First-principles data

When an ordered monolayer of the sulfonic acid C12H26O3S (R-SO3H → RSO3* + ½ H2, R = dodecyl) on bare Al(111) substrate (4.84 molecules per square nanometre, with 1 in the computational cell) is calculated with rev-vdW-DF2 (remark: not checked against measurements), the surface work function prior to functionalisation is 4.32 eV.
We ran rev-vdW-DF2 on an ordered monolayer of the phosphonic acid C12H24F3O3P (R-PO(OH)2 → RPO3H* + ½ H2, R = 12,12,12-trifluorododecyl) on bare Ir(111) (4.49 molecules per nm², 2 per cell) (remark: not checked against measurements) and found that its surface work function prior to functionalisation is 5.78 eV.